Task: estimate the r2SCAN+rVV10 result for a freestanding nanosheet of polar Pmn2_1-phase HfO2 with (101) faces and 2 cation layers (indexed using lattice constants 3.4 × 5.1 × 3.8 Å, uncoated, each face named for its polarity prior to relaxation) (remark: not checked against measurements; the film left that phase as it relaxed, and what it became depends on the search).
Answer: surface excess energy per unit area relative to the parent crystal, averaged over both sides 1.621 J/m^2, E_rel (reference: bulk monoclinic P21/c) 1431.6 meV per cation and vacuum level difference between the polar faces (positive minus negative) 0.00 eV